Computed values

r2SCAN predicts that Nd₂Re₃Si₅ in P4/mnc has an unscreened Drude plasma energy of 1.77 eV, a smallest principal Drude plasma energy ħω_p of 1.18 eV, a lowest bulk plasmon energy of 18.42 eV, a solar absorptance at zero transmittance of 53 %, a VLT (10 nm film) of 29 % and a bandwidth of hyperbolic dispersion of 0.00 eV.

r2SCAN predicts that WFeNi2 in I-4m2 has an unscreened Drude plasma energy of 4.25 eV, a lowest bulk plasmon energy of 16.59 eV, a solar absorptance at zero transmittance of 40 %, a VLT (10 nm film) of 12 %, a bandwidth of hyperbolic dispersion of 0.00 eV and a mean imaginary part of the interband dielectric function from 800 to 2500 nm of 37.

r2SCAN gives CaPdAuSn in F-43m an unscreened Drude plasma energy of 6.02 eV, a lowest bulk plasmon energy of 12.14 eV, a plasmonic quality factor −ε1/ε2 at 633 nm of 1.6, a solar absorptance at zero transmittance of 30 %, a VLT (10 nm film) of 40 % and a mean imaginary part of the interband dielectric function from 800 to 2500 nm of 30.

r2SCAN predicts that Cr₂RuN in R3m has an unscreened Drude plasma energy of 3.03 eV, a lowest bulk plasmon energy of 11.10 eV, a solar absorptance at zero transmittance of 37 %, a VLT (10 nm film) of 12 % and a mean imaginary part of the interband dielectric function from 800 to 2500 nm of 52.